Relaxed structures from a DFT study of these cases:
- tricarbonyl(trimethylenemethane)ruthenium adsorbed on a full inhibitor layer of phenylphosphonic acid (bound by PhPO3H2 → PC6H6O3* + ½ H2; 1.9 per nm²) on bare Ru(0001)
- the reaction [C6H6O3P]* + Ru(tmm)(CO)3 → [C6H6O3P]Ru(tmm)(CO)2* + CO (Ru(tmm)(CO)3 = tricarbonyl(trimethylenemethane)ruthenium) at a full inhibitor layer of phenylphosphonic acid (bound by PhPO3H2 → PC6H6O3* + ½ H2; 1.9 per nm²) on bare Ru(0001)
- the reaction Ru(tmm)(CO)3 → Ru(tmm)(CO)2* + CO* (Ru(tmm)(CO)3 = tricarbonyl(trimethylenemethane)ruthenium) at a full inhibitor layer of phenylphosphonic acid (bound by PhPO3H2 → PC6H6O3* + ½ H2; 1.9 per nm²) on bare Ru(0001)
- the reaction Ru(tmm)(CO)3 → C7H5O3Ru* + H* (by C-H scission; Ru(tmm)(CO)3 = tricarbonyl(trimethylenemethane)ruthenium) at a full inhibitor layer of phenylphosphonic acid (bound by PhPO3H2 → PC6H6O3* + ½ H2; 1.9 per nm²) on bare Ru(0001)
- tricarbonyl(trimethylenemethane)ruthenium adsorbed on a full inhibitor layer of phenylphosphonic acid (bound by PhPO3H2 → PC6H6O3* + ½ H2; 1.9 per nm²), less one molecule per cell, on bare Ru(0001)
- the reaction Ru(tmm)(CO)3 → Ru(tmm)(CO)2* + CO* (Ru(tmm)(CO)3 = tricarbonyl(trimethylenemethane)ruthenium) at a full inhibitor layer of phenylphosphonic acid (bound by PhPO3H2 → PC6H6O3* + ½ H2; 1.9 per nm²), less one molecule per cell, on bare Ru(0001)

They can include metastable forms and reference structures, such as a clean host or a free molecule. Learned potentials proposed many of the starting structures, and made any amorphous part.

A slab (C25H24O12P3Ru101), relaxed in r2SCAN+rVV10 with the first 50 atoms held:
165
Lattice="13.485 0 0 -6.7425 11.6784 0 0 0 30" pbc="T T F"
Ru 0 1.557 6
Ru 2.697 1.557 6
Ru 5.394 1.557 6
Ru 8.091 1.557 6
Ru 10.788 1.557 6
Ru -1.349 3.893 6
Ru 1.348 3.893 6
Ru 4.045 3.893 6
Ru 6.742 3.893 6
Ru 9.439 3.893 6
Ru -2.697 6.229 6
Ru 0 6.229 6
Ru 2.697 6.229 6
Ru 5.394 6.229 6
Ru 8.091 6.229 6
Ru -4.046 8.564 6
Ru -1.349 8.564 6
Ru 1.348 8.564 6
Ru 4.045 8.564 6
Ru 6.742 8.564 6
Ru -5.394 10.9 6
Ru -2.697 10.9 6
Ru 0 10.9 6
Ru 2.697 10.9 6
Ru 5.394 10.9 6
Ru 1.348 0.779 8.126
Ru 4.045 0.779 8.126
Ru 6.742 0.779 8.126
Ru 9.439 0.779 8.126
Ru 12.136 0.779 8.126
Ru 0 3.114 8.126
Ru 2.697 3.114 8.126
Ru 5.394 3.114 8.126
Ru 8.091 3.114 8.126
Ru 10.788 3.114 8.126
Ru -1.349 5.45 8.126
Ru 1.348 5.45 8.126
Ru 4.045 5.45 8.126
Ru 6.742 5.45 8.126
Ru 9.439 5.45 8.126
Ru -2.697 7.786 8.126
Ru 0 7.786 8.126
Ru 2.697 7.786 8.126
Ru 5.394 7.786 8.126
Ru 8.091 7.786 8.126
Ru -4.046 10.121 8.126
Ru -1.349 10.121 8.126
Ru 1.348 10.121 8.126
Ru 4.045 10.121 8.126
Ru 6.742 10.121 8.126
Ru -0.002 1.554 10.219
Ru 1.359 3.898 10.246
Ru 6.743 3.88 10.248
Ru 5.391 6.232 10.219
Ru 4.038 8.562 10.246
Ru -2.709 10.905 10.243
Ru 0.005 10.901 10.217
Ru 2.701 10.909 10.244
Ru 5.401 10.893 10.247
Ru 8.096 1.546 10.258
Ru 2.693 1.561 10.263
Ru 5.396 1.552 10.264
Ru 10.788 1.56 10.268
Ru -1.357 3.894 10.252
Ru 4.054 3.895 10.264
Ru 9.434 3.895 10.266
Ru -2.698 6.228 10.259
Ru 0.003 6.223 10.263
Ru 2.705 6.234 10.258
Ru 8.098 6.236 10.255
Ru -4.04 8.568 10.267
Ru -1.344 8.553 10.253
Ru 1.345 8.56 10.266
Ru 6.75 8.56 10.268
Ru -5.403 10.902 10.256
Ru 1.366 0.775 12.332
Ru 4.049 0.81 12.294
Ru 6.743 0.793 12.336
Ru 9.452 0.753 12.292
Ru 0.005 3.138 12.305
Ru 2.727 3.093 12.296
Ru 5.367 3.1 12.3
Ru 8.111 3.089 12.33
Ru 10.771 3.094 12.29
Ru 4.035 5.438 12.337
Ru 6.764 5.433 12.307
Ru 9.454 5.443 12.306
Ru -1.349 5.465 12.298
Ru 1.362 5.472 12.327
Ru -2.709 7.776 12.31
Ru 0.031 7.779 12.291
Ru 2.714 7.802 12.291
Ru 8.086 7.811 12.293
Ru -4.069 10.122 12.325
Ru -1.367 10.108 12.295
Ru 4.048 10.119 12.273
Ru 6.721 10.124 12.291
Ru 12.106 0.756 12.36
Ru 5.396 7.822 12.356
Ru 1.387 10.1 12.354
C 1.232 2.375 14.342
C 5.491 4.742 14.348
C -0.03 9.434 14.348
C -1.311 11.56 14.327
C 0.039 0.214 14.447
C -1.248 2.328 14.369
C -0.018 3.096 14.424
O 9.419 5.42 14.403
O -1.309 5.456 14.39
C 6.74 5.468 14.424
C 4.207 6.848 14.448
C 6.683 6.917 14.366
O -2.717 7.827 14.426
C -1.311 10.115 14.407
C 1.155 11.607 14.441
C 6.649 0.634 14.471
C 1.274 0.943 14.47
C 12.257 0.892 14.5
O 8.137 3.17 14.505
O 1.279 5.444 14.486
C 4.227 5.416 14.477
C 5.426 7.613 14.495
O -3.996 10.078 14.479
C 1.204 10.168 14.485
H 4.492 0.391 14.56
H 2.142 2.927 14.596
H 11.311 2.85 14.639
H 5.515 3.677 14.601
H 7.595 7.46 14.637
H -0.021 8.374 14.63
H 8.785 0.488 14.74
H 3.277 7.331 14.749
H 6.825 10.844 14.743
H 11.407 0.391 14.949
H 2.151 0.456 14.874
H 6.633 1.639 14.871
P 8.237 4.634 14.915
P -0.037 4.811 14.899
H 3.371 4.897 14.886
H 5.414 8.597 14.948
P -2.788 9.254 14.903
H 2.055 9.684 14.952
O 3.944 2.246 16.124
O 8.357 4.695 16.508
O -0.118 4.884 16.499
O -2.811 9.158 16.505
H -0.951 5.297 16.758
H -2.937 10.024 16.916
C 4.406 1.618 16.963
H 8.042 3.9 16.952
O 0.178 10.19 17.37
C -0.514 11.028 17.718
Ru 5.143 0.74 18.492
C 6.588 1.965 18.61
O 7.457 2.714 18.65
H -4.325 11.497 18.631
H -3.218 10.112 19.125
C -3.394 11.182 19.089
H 2.841 2.097 19.491
C 3.753 1.727 19.943
C 3.916 0.318 20.119
H 4.254 2.4 20.627
H -1.307 10.528 20.613
C -1.534 11.586 20.572
H 5.741 0.539 21.273

A slab (C25H24O12P3Ru101), relaxed in r2SCAN+rVV10 with the first 50 atoms held:
165
Lattice="13.485 0 0 -6.7425 11.6784 0 0 0 30" pbc="T T F"
Ru 0 1.557 6
Ru 2.697 1.557 6
Ru 5.394 1.557 6
Ru 8.091 1.557 6
Ru 10.788 1.557 6
Ru -1.349 3.893 6
Ru 1.348 3.893 6
Ru 4.045 3.893 6
Ru 6.742 3.893 6
Ru 9.439 3.893 6
Ru -2.697 6.229 6
Ru 0 6.229 6
Ru 2.697 6.229 6
Ru 5.394 6.229 6
Ru 8.091 6.229 6
Ru -4.046 8.564 6
Ru -1.349 8.564 6
Ru 1.348 8.564 6
Ru 4.045 8.564 6
Ru 6.742 8.564 6
Ru -5.394 10.9 6
Ru -2.697 10.9 6
Ru 0 10.9 6
Ru 2.697 10.9 6
Ru 5.394 10.9 6
Ru 1.348 0.779 8.126
Ru 4.045 0.779 8.126
Ru 6.742 0.779 8.126
Ru 9.439 0.779 8.126
Ru 12.136 0.779 8.126
Ru 0 3.114 8.126
Ru 2.697 3.114 8.126
Ru 5.394 3.114 8.126
Ru 8.091 3.114 8.126
Ru 10.788 3.114 8.126
Ru -1.349 5.45 8.126
Ru 1.348 5.45 8.126
Ru 4.045 5.45 8.126
Ru 6.742 5.45 8.126
Ru 9.439 5.45 8.126
Ru -2.697 7.786 8.126
Ru 0 7.786 8.126
Ru 2.697 7.786 8.126
Ru 5.394 7.786 8.126
Ru 8.091 7.786 8.126
Ru -4.046 10.121 8.126
Ru -1.349 10.121 8.126
Ru 1.348 10.121 8.126
Ru 4.045 10.121 8.126
Ru 6.742 10.121 8.126
Ru -0.002 1.553 10.219
Ru 1.359 3.899 10.247
Ru 6.743 3.881 10.245
Ru 5.39 6.233 10.218
Ru 4.039 8.563 10.247
Ru -2.708 10.905 10.246
Ru 0.005 10.899 10.216
Ru 2.701 10.908 10.245
Ru 5.401 10.894 10.247
Ru 8.096 1.547 10.256
Ru 2.692 1.559 10.264
Ru 5.395 1.552 10.262
Ru 10.788 1.56 10.269
Ru -1.358 3.895 10.255
Ru 4.053 3.895 10.263
Ru 9.434 3.895 10.265
Ru -2.695 6.227 10.26
Ru 0.001 6.222 10.267
Ru 2.703 6.235 10.257
Ru 8.099 6.236 10.253
Ru -4.04 8.568 10.267
Ru -1.343 8.554 10.253
Ru 1.346 8.56 10.265
Ru 6.75 8.56 10.267
Ru -5.402 10.902 10.257
Ru 1.366 0.772 12.335
Ru 4.05 0.81 12.297
Ru 6.739 0.788 12.317
Ru 9.452 0.753 12.294
Ru 0.006 3.137 12.301
Ru 2.725 3.092 12.298
Ru 5.366 3.099 12.299
Ru 8.106 3.091 12.325
Ru 10.77 3.093 12.292
Ru 4.033 5.439 12.333
Ru 6.761 5.436 12.299
Ru 9.456 5.441 12.305
Ru -1.35 5.463 12.311
Ru 1.36 5.474 12.326
Ru -2.707 7.774 12.305
Ru 0.03 7.78 12.292
Ru 2.715 7.801 12.291
Ru 8.085 7.81 12.292
Ru -4.067 10.121 12.328
Ru -1.365 10.109 12.298
Ru 4.052 10.12 12.273
Ru 6.723 10.125 12.292
Ru 12.109 0.758 12.358
Ru 5.398 7.821 12.356
Ru 1.389 10.101 12.357
C 1.244 2.367 14.35
C 5.468 4.754 14.336
C 0.055 0.205 14.449
C 6.706 0.601 14.449
C -1.238 2.314 14.373
C -0.011 3.086 14.421
O -1.316 5.434 14.425
O 9.413 5.41 14.407
C 6.714 5.483 14.42
C 4.185 6.861 14.444
C 6.659 6.933 14.378
O -2.712 7.826 14.413
C -0.041 9.405 14.361
C -1.306 10.115 14.421
C 1.198 11.545 14.419
C -1.275 11.56 14.355
C 1.287 0.936 14.476
C 12.271 0.88 14.5
O 8.1 3.187 14.475
O 1.276 5.45 14.49
C 4.207 5.428 14.47
C 5.403 7.625 14.5
O -3.998 10.078 14.486
C 1.21 10.11 14.492
H 4.553 0.419 14.626
H 2.156 2.916 14.608
H 5.494 3.69 14.593
H -0.053 8.341 14.628
H 8.841 0.408 14.711
H 11.321 2.829 14.651
H 3.253 7.343 14.739
H 7.568 7.477 14.656
H 6.844 10.835 14.747
H 6.727 1.608 14.838
H 11.421 0.379 14.949
H 2.164 0.45 14.881
P 8.203 4.645 14.897
P -0.035 4.8 14.905
H 3.351 4.905 14.87
H 5.386 8.616 14.939
P -2.792 9.257 14.898
H 2.063 9.603 14.931
O 8.255 4.687 16.501
O -0.125 4.884 16.508
O -2.843 9.193 16.504
O 4.861 2.418 16.635
O 9.604 1.784 16.825
H 9.148 4.898 16.8
H -2.53 8.335 16.812
H 0.739 4.774 16.92
H -0.831 10.575 17.236
C 5.716 1.998 17.275
H 0.995 10.371 17.331
C 8.619 1.627 17.388
C 0.091 10.781 17.766
Ru 7.048 1.242 18.413
H -2.064 11.507 19.15
C 0.044 11.003 19.177
H 2.204 11.016 19.381
C 5.625 0.02 19.64
C 7.193 2.762 19.564
C 1.277 11.423 19.767
O 7.284 3.656 20.273
H 5.576 0.317 20.68
H 8.027 0.038 20.809

A slab (C18H18O9P3Ru100), relaxed in r2SCAN+rVV10 with the first 50 atoms held:
148
Lattice="13.485 0 0 -6.7425 11.6784 0 0 0 25" pbc="T T F"
Ru 0 1.557 6
Ru 2.697 1.557 6
Ru 5.394 1.557 6
Ru 8.091 1.557 6
Ru 10.788 1.557 6
Ru -1.349 3.893 6
Ru 1.348 3.893 6
Ru 4.045 3.893 6
Ru 6.742 3.893 6
Ru 9.439 3.893 6
Ru -2.697 6.229 6
Ru 0 6.229 6
Ru 2.697 6.229 6
Ru 5.394 6.229 6
Ru 8.091 6.229 6
Ru -4.046 8.564 6
Ru -1.349 8.564 6
Ru 1.348 8.564 6
Ru 4.045 8.564 6
Ru 6.742 8.564 6
Ru -5.394 10.9 6
Ru -2.697 10.9 6
Ru 0 10.9 6
Ru 2.697 10.9 6
Ru 5.394 10.9 6
Ru 1.348 0.779 8.126
Ru 4.045 0.779 8.126
Ru 6.742 0.779 8.126
Ru 9.439 0.779 8.126
Ru 12.136 0.779 8.126
Ru 0 3.114 8.126
Ru 2.697 3.114 8.126
Ru 5.394 3.114 8.126
Ru 8.091 3.114 8.126
Ru 10.788 3.114 8.126
Ru -1.349 5.45 8.126
Ru 1.348 5.45 8.126
Ru 4.045 5.45 8.126
Ru 6.742 5.45 8.126
Ru 9.439 5.45 8.126
Ru -2.697 7.786 8.126
Ru 0 7.786 8.126
Ru 2.697 7.786 8.126
Ru 5.394 7.786 8.126
Ru 8.091 7.786 8.126
Ru -4.046 10.121 8.126
Ru -1.349 10.121 8.126
Ru 1.348 10.121 8.126
Ru 4.045 10.121 8.126
Ru 6.742 10.121 8.126
Ru -0.002 1.554 10.219
Ru 1.359 3.898 10.246
Ru 6.743 3.881 10.246
Ru 5.392 6.232 10.219
Ru 4.039 8.563 10.247
Ru -2.708 10.905 10.246
Ru 0.005 10.9 10.218
Ru 2.7 10.908 10.246
Ru 5.401 10.894 10.248
Ru 8.095 1.546 10.257
Ru 2.693 1.56 10.263
Ru 5.396 1.552 10.265
Ru 10.788 1.56 10.267
Ru -1.356 3.895 10.254
Ru 4.054 3.894 10.264
Ru 9.434 3.895 10.264
Ru -2.695 6.227 10.259
Ru 0.001 6.223 10.266
Ru 2.704 6.235 10.258
Ru 8.097 6.236 10.255
Ru -4.04 8.567 10.265
Ru -1.342 8.555 10.252
Ru 1.346 8.56 10.266
Ru 6.75 8.56 10.267
Ru -5.403 10.902 10.257
Ru 1.367 0.772 12.336
Ru 4.05 0.811 12.298
Ru 6.742 0.795 12.339
Ru 9.453 0.754 12.291
Ru 0.007 3.136 12.301
Ru 2.727 3.093 12.296
Ru 5.366 3.1 12.301
Ru 8.11 3.091 12.323
Ru 10.771 3.094 12.289
Ru 4.033 5.438 12.333
Ru 6.764 5.435 12.306
Ru 9.457 5.442 12.302
Ru -1.349 5.461 12.309
Ru 1.361 5.473 12.327
Ru -2.705 7.775 12.303
Ru 0.03 7.779 12.291
Ru 2.713 7.803 12.292
Ru 8.086 7.81 12.292
Ru -4.068 10.119 12.326
Ru -1.367 10.111 12.298
Ru 4.047 10.12 12.274
Ru 6.721 10.124 12.292
Ru 12.107 0.758 12.357
Ru 5.396 7.821 12.354
Ru 1.384 10.102 12.354
C 1.239 2.361 14.348
C -1.32 11.57 14.349
C 0.049 0.2 14.441
C -1.242 2.311 14.367
C -0.013 3.083 14.42
C 5.476 4.74 14.353
O -1.316 5.43 14.423
O 9.419 5.412 14.402
C 6.727 5.462 14.43
C 4.205 6.858 14.436
C 6.679 6.91 14.372
O -2.703 7.823 14.406
C -0.042 9.444 14.36
C -1.322 10.125 14.416
C 1.147 11.613 14.441
C 6.642 0.641 14.477
C 1.283 0.93 14.474
C 12.265 0.877 14.497
O 8.133 3.173 14.471
O 1.279 5.444 14.492
C 4.218 5.424 14.471
C 5.428 7.615 14.493
O -4.007 10.063 14.484
C 1.193 10.175 14.492
H 4.491 0.404 14.613
H 11.318 2.832 14.639
H 2.151 2.913 14.603
H 5.496 3.677 14.616
H 7.593 7.449 14.645
H -0.032 8.38 14.625
H 8.776 0.495 14.741
H 3.276 7.347 14.732
H 6.836 10.83 14.741
H 2.155 0.442 14.887
H 11.417 0.373 14.948
H 6.632 1.639 14.891
P 8.223 4.628 14.9
P -0.035 4.797 14.905
H 3.354 4.912 14.871
H 5.42 8.599 14.946
P -2.796 9.251 14.9
H 2.05 9.689 14.946
O 8.295 4.659 16.5
O -0.127 4.88 16.508
O -2.849 9.185 16.501
H 9.165 4.957 16.788
H -2.493 8.345 16.813
H 0.742 4.821 16.917

A slab (C18H18O9P3Ru100), relaxed in r2SCAN+rVV10 with the first 50 atoms held:
148
Lattice="13.485 0 0 -6.7425 11.6784 0 0 0 25" pbc="T T F"
Ru 0 1.557 6
Ru 2.697 1.557 6
Ru 5.394 1.557 6
Ru 8.091 1.557 6
Ru 10.788 1.557 6
Ru -1.349 3.893 6
Ru 1.348 3.893 6
Ru 4.045 3.893 6
Ru 6.742 3.893 6
Ru 9.439 3.893 6
Ru -2.697 6.229 6
Ru 0 6.229 6
Ru 2.697 6.229 6
Ru 5.394 6.229 6
Ru 8.091 6.229 6
Ru -4.046 8.564 6
Ru -1.349 8.564 6
Ru 1.348 8.564 6
Ru 4.045 8.564 6
Ru 6.742 8.564 6
Ru -5.394 10.9 6
Ru -2.697 10.9 6
Ru 0 10.9 6
Ru 2.697 10.9 6
Ru 5.394 10.9 6
Ru 1.348 0.779 8.126
Ru 4.045 0.779 8.126
Ru 6.742 0.779 8.126
Ru 9.439 0.779 8.126
Ru 12.136 0.779 8.126
Ru 0 3.114 8.126
Ru 2.697 3.114 8.126
Ru 5.394 3.114 8.126
Ru 8.091 3.114 8.126
Ru 10.788 3.114 8.126
Ru -1.349 5.45 8.126
Ru 1.348 5.45 8.126
Ru 4.045 5.45 8.126
Ru 6.742 5.45 8.126
Ru 9.439 5.45 8.126
Ru -2.697 7.786 8.126
Ru 0 7.786 8.126
Ru 2.697 7.786 8.126
Ru 5.394 7.786 8.126
Ru 8.091 7.786 8.126
Ru -4.046 10.121 8.126
Ru -1.349 10.121 8.126
Ru 1.348 10.121 8.126
Ru 4.045 10.121 8.126
Ru 6.742 10.121 8.126
Ru 0.001 1.553 10.226
Ru 1.356 3.897 10.247
Ru 5.388 6.232 10.224
Ru -4.048 8.569 10.233
Ru -1.344 8.566 10.247
Ru 5.401 10.9 10.242
Ru 2.697 1.558 10.26
Ru 5.397 1.552 10.257
Ru 8.091 1.551 10.259
Ru 10.79 1.563 10.255
Ru -1.356 3.899 10.256
Ru 4.053 3.894 10.266
Ru 6.742 3.88 10.254
Ru 9.432 3.892 10.265
Ru -2.691 6.224 10.259
Ru 0.005 6.228 10.268
Ru 2.702 6.233 10.255
Ru 8.096 6.231 10.251
Ru 1.344 8.563 10.251
Ru 4.039 8.562 10.26
Ru 6.739 8.566 10.266
Ru -5.394 10.908 10.271
Ru -2.696 10.908 10.256
Ru 0.002 10.91 10.252
Ru 2.705 10.904 10.255
Ru 9.419 0.739 12.283
Ru 1.374 0.772 12.348
Ru 4.077 0.794 12.298
Ru 6.741 0.778 12.296
Ru 0 3.139 12.308
Ru 2.727 3.088 12.299
Ru 5.376 3.053 12.312
Ru 8.109 3.075 12.34
Ru 10.777 3.099 12.296
Ru 4.03 5.436 12.332
Ru 6.76 5.43 12.304
Ru -1.349 5.482 12.316
Ru 1.363 5.465 12.331
Ru 9.459 5.452 12.308
Ru -2.736 7.811 12.261
Ru 0.019 7.803 12.278
Ru 2.67 7.832 12.299
Ru 8.078 7.821 12.272
Ru -4.039 10.079 12.31
Ru -1.306 10.125 12.313
Ru 1.391 10.132 12.285
Ru 4.013 10.128 12.289
Ru 6.729 10.128 12.297
Ru 12.102 0.754 12.383
Ru 5.387 7.819 12.353
O -3.477 8.719 14.122
C 5.502 4.748 14.344
C 1.168 2.293 14.386
C -1.318 2.36 14.362
C -0.054 3.075 14.433
C 6.739 5.489 14.424
O 9.413 5.497 14.432
C 4.193 6.841 14.444
C 6.666 6.937 14.378
O -1.102 9.635 14.409
C 13.349 0.193 14.472
C 1.142 0.859 14.489
C 12.124 0.929 14.527
O 8.175 3.202 14.486
O 1.293 5.414 14.474
C 4.23 5.409 14.469
O -1.278 5.505 14.468
C 5.402 7.617 14.497
H 11.261 2.922 14.622
H 5.545 3.68 14.59
H 7.571 7.489 14.649
H 2.1 2.795 14.663
H 3.258 7.321 14.734
H 6.59 10.824 14.777
H 1.992 0.347 14.926
H 11.232 0.47 14.937
P 8.242 4.662 14.909
P -0.011 4.781 14.926
H 3.379 4.879 14.875
H 5.371 8.606 14.938
P -2.315 9.043 15.095
H -1.887 6.918 15.33
H 5.169 0.071 15.66
O -1.984 7.73 15.897
C -2.951 10.219 16.274
C -2.424 11.513 16.29
O 8.316 4.672 16.51
O -0.039 4.755 16.524
H 8.153 3.792 16.864
H -0.265 5.614 16.905
H -4.471 8.903 17.042
C 3.735 0.807 17.095
H 4.141 1.811 17.107
C -4.062 9.907 17.061
C 2.628 0.495 17.875
C -4.641 10.884 17.86
H 2.169 1.258 18.493
H -5.504 10.644 18.468

A slab (C25H24O12P3Ru101), relaxed in r2SCAN+rVV10 with the first 50 atoms held:
165
Lattice="13.485 0 0 -6.7425 11.6784 0 0 0 30" pbc="T T F"
Ru 0 1.557 6
Ru 2.697 1.557 6
Ru 5.394 1.557 6
Ru 8.091 1.557 6
Ru 10.788 1.557 6
Ru -1.349 3.893 6
Ru 1.348 3.893 6
Ru 4.045 3.893 6
Ru 6.742 3.893 6
Ru 9.439 3.893 6
Ru -2.697 6.229 6
Ru 0 6.229 6
Ru 2.697 6.229 6
Ru 5.394 6.229 6
Ru 8.091 6.229 6
Ru -4.046 8.564 6
Ru -1.349 8.564 6
Ru 1.348 8.564 6
Ru 4.045 8.564 6
Ru 6.742 8.564 6
Ru -5.394 10.9 6
Ru -2.697 10.9 6
Ru 0 10.9 6
Ru 2.697 10.9 6
Ru 5.394 10.9 6
Ru 1.348 0.779 8.126
Ru 4.045 0.779 8.126
Ru 6.742 0.779 8.126
Ru 9.439 0.779 8.126
Ru 12.136 0.779 8.126
Ru 0 3.114 8.126
Ru 2.697 3.114 8.126
Ru 5.394 3.114 8.126
Ru 8.091 3.114 8.126
Ru 10.788 3.114 8.126
Ru -1.349 5.45 8.126
Ru 1.348 5.45 8.126
Ru 4.045 5.45 8.126
Ru 6.742 5.45 8.126
Ru 9.439 5.45 8.126
Ru -2.697 7.786 8.126
Ru 0 7.786 8.126
Ru 2.697 7.786 8.126
Ru 5.394 7.786 8.126
Ru 8.091 7.786 8.126
Ru -4.046 10.121 8.126
Ru -1.349 10.121 8.126
Ru 1.348 10.121 8.126
Ru 4.045 10.121 8.126
Ru 6.742 10.121 8.126
Ru 2.699 1.545 10.226
Ru 10.792 1.545 10.233
Ru -0.004 1.567 10.233
Ru 9.431 3.889 10.249
Ru 5.389 6.234 10.218
Ru -4.035 8.549 10.24
Ru -1.335 8.559 10.236
Ru 6.749 8.557 10.242
Ru -5.393 10.899 10.244
Ru 2.708 10.91 10.239
Ru 5.39 10.904 10.23
Ru 5.375 1.551 10.256
Ru 8.101 1.553 10.251
Ru -1.336 3.891 10.262
Ru 1.352 3.885 10.267
Ru 4.044 3.889 10.257
Ru 6.739 3.883 10.252
Ru -2.693 6.204 10.265
Ru -0.004 6.221 10.275
Ru 2.709 6.222 10.251
Ru 8.094 6.235 10.265
Ru 1.353 8.566 10.256
Ru 4.042 8.582 10.258
Ru -2.703 10.906 10.262
Ru -0.016 10.903 10.265
Ru 6.683 10.139 12.246
Ru 1.341 0.686 12.348
Ru 4.043 0.786 12.297
Ru 6.689 0.804 12.301
Ru 12.122 0.759 12.281
Ru 5.388 3.102 12.274
Ru 8.069 3.128 12.317
Ru -1.342 5.418 12.33
Ru 4.06 5.445 12.328
Ru 1.366 5.486 12.301
Ru 6.745 5.453 12.293
Ru 9.443 5.464 12.317
Ru -2.648 7.79 12.26
Ru 0.028 7.785 12.292
Ru 2.731 7.811 12.28
Ru 8.117 7.806 12.283
Ru -4.088 10.068 12.274
Ru -1.389 10.087 12.296
Ru 4.072 10.142 12.328
Ru 9.442 0.735 12.406
Ru -0.009 3.07 12.408
Ru 2.736 3.084 12.38
Ru 10.777 3.085 12.375
Ru 5.395 7.844 12.366
Ru 1.334 10.09 12.363
C 8.213 0.393 13.985
O -2.054 8.723 14.141
C 10.61 2.965 14.216
C 1.231 9.285 14.241
C 2.116 0.738 14.411
C 0.695 0.802 14.448
O 7.139 0.807 14.424
C 2.885 1.959 14.436
O 7.942 3.291 14.429
C 5.355 4.989 14.413
O -1.226 5.325 14.446
C 6.654 5.619 14.432
O 1.288 5.813 14.385
C 6.732 7.062 14.373
C 4.297 7.224 14.369
O -4.489 9.371 14.351
C 0.005 2.079 14.49
C 2.218 3.208 14.483
C 0.75 3.291 14.492
O 9.316 5.499 14.473
C 4.183 5.795 14.451
C 5.563 7.871 14.494
H 7.681 7.527 14.635
H 3.404 7.784 14.632
Ru 2.662 10.606 14.6
H 5.295 3.945 14.723
O 0.57 8.391 14.691
H -4.155 11.509 14.748
H 3.899 1.902 14.822
H -6.582 11.609 14.808
H -0.983 2.076 14.913
P 8.075 4.714 14.92
P 0.163 4.932 14.912
H 3.26 5.458 14.884
H 5.642 8.884 14.866
H 2.747 4.003 14.974
P -3.236 8.897 15.102
H -1.139 10.885 15.23
H -3.684 6.758 15.337
O 10.549 2.912 15.377
H 5.275 10.666 15.84
H 11.297 0.683 15.855
O -3.512 7.58 15.896
C 4.394 11.293 15.892
C -1.783 11.01 16.093
C -2.824 10.112 16.335
H 3.871 8.74 16.399
H 8.921 0.998 16.479
O 8.086 4.695 16.515
O 0.16 4.99 16.507
C 3.019 9.405 16.454
C 3.26 10.802 16.604
C 2.094 11.6 16.56
H 5.959 1.109 16.738
H -0.412 5.698 16.829
H 2.103 8.977 16.842
H 8.834 4.182 16.85
H 1.161 11.202 16.941
C 5.16 0.408 16.95
C -3.648 10.284 17.452
H -4.457 9.587 17.639
C 4.334 0.581 18.054
C -3.433 11.352 18.311
H 4.487 1.423 18.718
H -4.072 11.485 19.175
